Simulation summary

| crystal | symmetry | case | functional | result |
|---|---|---|---|---|
| Sc₄Rh₂Au | R3̄m | - | r²SCAN | imaginary part of the interband dielectric function at 3 eV 9.5; imaginary part of the interband dielectric function at 5 eV 11 |
| Mg2ScSbO6 | R3 | - | r2SCAN shifted to the HSE06 gap | RI (long-wavelength limit) 1.86; electronic dielectric constant 3.46; index of refraction n for 589 nm light 1.89; static electronic birefringence 0.024; Δn at 589 nm 0.025; reciprocal dispersive power 44 |
| Ag3RuF6 | P21/c | - | r²SCAN | effective density of states in the valence band at 300 K 1.3e+21 per cm³; spacing between the uppermost valence band and the next one of like spin 0.00 eV; ΔE to VB top of opposite spin 0.34 eV |
| Ca₄SiN₄ | P1̄ | - | r²SCAN | bulk/shear modulus ratio 2.26; longitudinal sound velocity 7.15 km/s; sound velocity vT (shear mode) 3.78 km/s; Debye sound velocity vD 4.22 km/s; Debye temperature 516 K; minimum lattice thermal conductivity κ_min 1.4 W/(m K) |
| Sr₂Ni₃IrGe₄ | P4̄m2 | 193Ir Mössbauer spectroscopy | r²SCAN | isomeric shift of iridium referred to Ir metal 0.12 mm/s |
| Bi₂InSe₄ | R3̄m | - | r2SCAN+rVV10 | 450 nm reflectance 50 %; 550 nm reflectance 42 %; 633 nm reflectance 42 %; 650 nm reflectance 43 % |
| V5NiRu6 | Immm | 99Ru Mössbauer spectrum | r²SCAN | average Mössbauer isomer shift (IS) referenced to ruthenium metal 0.04 mm/s |
| BaAg₂AsTe₄ | I222 | - | r2SCAN+rVV10 | ρ_calc 6.08 g/cc |
| CaYAl4 | F-43m | - | r²SCAN | 450 nm reflectance 59 %; 550 nm reflectance 61 %; 633 nm reflectance 56 %; 650 nm reflectance 55 % |
| Zr3Ir2AuZn3 | P-62m | 193Ir Mössbauer spectrum | r²SCAN | isomeric shift of iridium referred to Ir metal 1.70 mm/s |
| Y₂HfPd₉ | P4/mmm | - | r²SCAN | imaginary part of the interband dielectric function at 3 eV 22; imaginary part of the interband dielectric function at 5 eV 9.6 |
| (H3O)VF6 | P-1 | - | r2SCAN+rVV10 | atomic volume 9.9 Å³ per atom |